DFT results

1. Mn$_3$Fe$_5$ (Im-3m): PBEsol lattice parameter a 5.557 Å
2. Gd$_3$InN (Pm-3m): r²SCAN E$_f$ -1.09 eV atom⁻¹